Q: What does LDA (VWN) give for Zr3GeS2Se6 [P1] (remark: doubtful: it includes the strain energy of another functional's geometry)?
A: The Zr2SSe3–Ge2SSe3 mixing energy (P-1 endmembers as reference) is 54.05 meV per atom.